Simulation summary

We ran PET-OMAD-S (machine-learned potential) on La3CP (space group Cmcm) and found that its softest optical mode frequency at q = 0 (negative if unstable) is 54.36 cm-1.